formula & space group & case & method & remark & result \\
\hline
honeycomb sodium iridate & - & -4.5% biaxial strain in the (001) plane & LDA & - & net magnetization 0.1 μB per atom \\
high quartz (silicon(IV) oxide) & - & +2% biaxial strain in the (0001) plane & PBEsol & doubtful & harmonic mean of the directional hole effective masses 2.463 m_e \\
orthorhombic FePtPdNi & Pmmm & +2.4% biaxial strain in the (100) plane, other dimensions held & PBEsol & - & N(E) within ~0.2 eV of E$_F$ 0.881 states/eV per atom; spin polarization P close to the Fermi level -57.92 %; maximum local spin moment 3.187 μB; strain energy per atom 20.87 meV per atom; direction-averaged in-plane stress σ$_{ip}$ (positive for tension) 10.21 GPa \\
monoclinic Sn$_2$HfGeN$_4$ & Cm & +1.2% shear strain between [100] and [010] & PBE & - & computed direct band gap 1.733 eV \\